DFT results

According to at 0 K, r2SCAN, RbKGe2I6 (R3) has a maximum clamped Pockels coefficient r^S of 41.04 pm/V, a maximum n³r (clamped) of 424.5 pm/V and a maximum clamped electro-optic figure of merit n³r/ε (ε along the field) of 42.60 pm/V.
At the r2SCAN level, ScMoZn4 (F-43m) shows a density of 7.33 g/cm³, an E_hull (compound itself excluded from the hull) of 92 meV per atom, a cohesive energy of the solid of 2.76 eV per atom and a DOS(EF) of 0.60 per eV per atom.
At the r2SCAN level, YMo2Si2C (P4/mmm) shows a formation energy of -0.5 eV per atom.
At the r2SCAN level, Ir5Zn2GeB2 (P4/mbm) shows a density of 15.52 g/cm³, an E_hull (compound itself excluded from the hull) of 36 meV per atom, a cohesive energy of the solid of 5.76 eV per atom and a DOS(EF) of 0.12 per eV per atom.